Computed values

transition-state theory on r2SCAN+rVV10 predicts that the reaction H* + H* → H2(g) (recombinative desorption) at two top atoms that surface each other across a trough (Ge-H and Ge-H) on hydrogen-covered silicon (110) surface (slab model with a 1.25 nm² lateral cell) (remark: this method missed its lab check on barriers) has a log10(k/s⁻¹) at 400 °C of 0.9, a log10(k/s⁻¹) at 600 °C of 4.1, a log10(k/s⁻¹) at 800 °C of 6.1 and a log10(k/s⁻¹) at 1000 °C of 7.5.

transition-state theory on HSE06-D3(BJ)//r2SCAN+rVV10 gives the reaction N-H* + CoCp2 → N-Co(C5H5)* + CpH (first ligand exchange) on β-Si3N4(0001) with 6.0 NH2 and 6.0 NH per nm² (1.50 nm² cell) (remark: r2SCAN+rVV10 missed its lab check on barriers; a spin crossing wasn't calculated; its electronic state is in doubt) a base-10 logarithm of the rate constant (s⁻¹) at 100 °C, with the adsorbed state as the initial state of -13.8, a base-10 logarithm of the rate constant (s⁻¹) at 200 °C, with the adsorbed state as the initial state of -8.3, a base-10 logarithm of the rate constant (s⁻¹) at 300 °C, with the adsorbed state as the initial state of -4.7 and a base-10 logarithm of the rate constant (s⁻¹) at 400 °C, with the adsorbed state as the initial state of -2.2.